HSE06 hybrid DFT gives neutral La on the Ni site (La(Ni)) (site 2 of 3) in La2Ni4GeSi3 in P-4m2, tetragonal (30-atom simulation cell, with respect to the elemental phases) (remark: doubtful: it includes the strain energy of another functional's geometry) a defect formation energy of 2.8 eV. HSE06 hybrid DFT predicts that Ta2Nb5N7 in P-6m2 has an energy of formation of -1.3 eV/atom. PET-MAD-S 1.6 (machine-learned potential) predicts that the (11-20) face of TaMo5 intermetallic in P-3m1, trigonal (8.9 Å thick layer) has a surface energy of 3.0 J/m2. r2SCAN meta-GGA predicts that the (100) face of LaAgO (lanthanum silver oxide) in P4/nmm, tetragonal (10.0 Å thick layer) has an ionization energy of 2.3 eV. DFT (PBEsol) gives substitutional Pt on the Ir site (Pt(Ir)) (14-fold site) in Sc2Ir5P2 (scandium iridium phosphide) in P4/mmm, tetragonal (1/20 substitution) a substitution energy of -0.7 eV. DFT (PBEsol) predicts that CuAl2-type CuIn2 in I4/mcm, tetragonal has a bulk modulus of 77 GPa. OFR2 predicts that a neutral Te-site vacancy (V(Te)) (site 3 of 3) in W2Mo2S5Te3 in P3m1, trigonal (48-atom simulation cell, with respect to the elemental phases) (remark: doubtful: it includes the strain energy of another functional's geometry) has a defect formation energy of 1.9 eV. SCAN+rVV10 predicts that the (100) face of Pb2HgS3 (lead mercury sulfide) in C2/m, monoclinic (12.0 Å thick layer) has an electron affinity of 3.5 eV. rVV10 predicts that a 2D sheet of CrS2 (chromium disulfide) in R3m, rhombohedral (1 monolayer) has an electron affinity of 5.1 eV. optB86b-vdW gives Ra2CaPtO6 in Fm-3m a density of states within about 0.4 eV of the Fermi level of 0.653 states/eV per atom. PET-OMAD-S (machine-learned potential) gives substitutional Si on the Al site (Si(Al)) in FeCu2Al4 intermetallic in I4/mmm, tetragonal (1/20 substitution) a substitution energy of -0.1 eV. PET-MAD-S 1.6 (machine-learned potential) predicts that substitutional Nb on the Sb site (Nb(Sb)) (site 1 of 2) in Sc4Sb3Se in Cmmm, orthorhombic (1/12 substitution) has a substitution energy of 4.6 eV. WC gives the (100) face of TiPtSi2 (titanium platinum silicide) in Pmn2_1, orthorhombic (10.0 Å thick layer) a calculated band gap of 0.0 eV. r2SCAN meta-GGA gives an Al2SSe2(010) slab in Imm2, orthorhombic (11.3 Å thick layer) a surface energy of 0.6 J/m2. DFT (PBEsol) predicts that a slab cut parallel to the (001) plane of ZrTiSi (zirconium titanium silicide) (thickness t ≈ 7 Å (ordered-cell indices), V substitution at the outermost Zr sites) has a density of states within about 0.2 eV of the Fermi level of 0.897 states/eV per atom, a spin polarisation near the Fermi level of -34.73 % and a largest spin moment on one atom of 0.451 μB. HSE12 predicts that Co2HfSi2 in I4/mmm has a density of states within about 0.4 eV of the Fermi level of 0.255 states/eV per atom.